DFT results

An O atom (neighbours In at 2.09 Å (which has 4 O), In at 2.16 Å (6 O), In at 2.17 Å (6 O), In at 2.39 Å (6 O)) in amorphous InGaZnO4 (cooled at 3 K/ps) (defect-free, quenched sample 3, 1 eV broadening, energy scale calibrated to ZnO's measured peak) was studied in r2SCAN with half a core hole (remark: such values missed their lab check; a learned potential made the glass), where its X-ray absorption onset E_onset at the O K edge (0.25 Mb criterion) equals 531.44 eV, its center of gravity of the O K-edge absorption from 528 to 548 eV equals 538.52 eV, its position of the 1st of 3 absorption peaks at the O K edge equals 534.1 eV, its O K-edge photoabsorption peak location (no. 2 of 3) equals 538.8 eV and its hν at O K-edge XAS peak 3 of 3 equals 544.6 eV.